With HSE06 hybrid DFT, we obtain for LaAgO2 (space group R-3m) a computed Eg^dir of 4.28 eV and a computed Eg (with SOC) of 4.19 eV.
With HSE06 hybrid DFT, we obtain for tetragonal Na5Gd4Si4O16F (space group I-4) a computed Eg^dir of 6.55 eV.
With HSE06 hybrid DFT, we obtain for AlSe (space group R3m) a computed Eg^dir of 2.94 eV.
With r²SCAN+rVV10, we obtain for monoclinic Ca2Sn3O8 (space group C2/m) a computed Eg^dir of 3.55 eV.
Calculations on Sr2LaGaO5 (space group Fmmm) with HSE06 hybrid DFT yield a computed Eg^dir of 5.06 eV and a computed Eg (with SOC) of 4.98 eV.
With HSE06 hybrid DFT, we obtain for kesterite-type Cu2ZnSiTe4 (no spin) a computed Eg^dir of 1.55 eV and a ρ of 5.63 g/cm³. Measurements on Cu2ZnSiTe4 (tetragonal) find a density of 5.795 g/cm³ (from X-ray cell). Measurements on Cu2ZnSiTe4 (tetragonal, I-42m) find a band gap of 1.47 eV.
With HSE06 hybrid DFT, we obtain for orthorhombic NaLiGe4O9 (space group Pca21) a computed Eg^dir of 4.81 eV, a computed Eg (with SOC) of 4.81 eV, a ρ of 4.40 g/cm³ and a ΔE vs. competing phases of -6 meV/atom.
Calculations on AgSb2F12 (space group P-1) with HSE06 hybrid DFT yield a computed Eg^dir of 3.06 eV.